Simulation summary

Within r2SCAN+rVV10, Pb₄SnSe₂Te₃ [Imm2] is found to have an average electron effective mass of 0.15 mₑ. Within r2SCAN, TiAgIn (112̄0) [P6₃/mmc] (slab thickness = 9.3 Å) is found to have a vacuum work function of 4.48 eV. CdHg₂SeTe₂ (1 0 0) [Cmc2₁] (slab thickness = 13.5 Å) was studied in r2SCAN, where its γ_surf equals 0.12 J m-2. Within PET-OMat-S (machine-learned potential), a Br-for-Se substitution (Br_{Se}) (site 2 of 2) in ordered ZnS₀.₆₂₅Se₀.₃₇₅ [Pmm2] (sublattice concentration 1/6) is found to have a ΔE_sub of 0.68 eV. Within r2SCAN, a Ni-for-Zn substitution (Ni_{Zn}) in kesterite-type Cu₂ZnGeTe₄ (sublattice concentration 1/4) is found to have a unit-cell parameter a of 5.983 angstrom, a c of 11.97 angstrom, an average bond length at the dopant site (4 nearest neighbors) of 2.479 angstrom and a lattice volume change on a per-atom basis of -1.554 %. A neutral Cu-on-Ta antisite in SrCuTaS4 [P21/m] (28-atom cell) was studied in DD-RSH-CAM, where its calculated maximum gap around the Fermi energy equals 2.465 eV and its calculated HOMO-LUMO energy gap ΔEHL equals 1.108 eV. Within r2SCAN, CdZn2O3 [Cmc21] is found to have a harmonic mean of the directional hole effective masses of 0.416 mₑ. Within PBEsol, WPd₃Cu₂ (1 1 0) [P4/mmm] (slab thickness = 3.9 Å) is found to have a γ_surf of 2.15 J m-2. Cs₂CaICl₃ [Immm] was studied in r2SCAN (remark: doubtful: the cell and its end members may not have kept one structure), where its enthalpy of mixing ΔH_mix from the I4/mmm end members Cs₂CaI₄ and Cs₂CaCl₄ equals 63.15 meV/atom. Ba₂Pd₆AlSb (112̄0) [R3̄m] (slab thickness = 6.8 Å) was studied in r2SCAN (remark: doubtful: the cells may differ in a second way, such as a distortion that only some of them made, so their differences needn't come from the stated change), where its distance between the top and bottom atomic planes of the slab equals 5.458 angstrom. Within r2SCAN, a neutral Y vacancy in YSeF [P4/nmm] (24-atom cell) (remark: doubtful: the moment doesn't fit the electron count, so bands are partly filled on this k-mesh) is found to have a net magnetic moment of the simulation cell (spin only) of 0.778 Bohr magnetons and a maximum spin magnetic moment on a single atom of 0.373 Bohr magnetons. ScInCrF₆ (1 0 0) [C2] (slab thickness = 5.8 Å) was studied in PBEsol+DMFT, where its largest long-lived d-shell local moment in the paramagnetic state equals 3.920 Bohr magnetons and its largest equal-time local magnetic moment of any d shell equals 3.948 Bohr magnetons.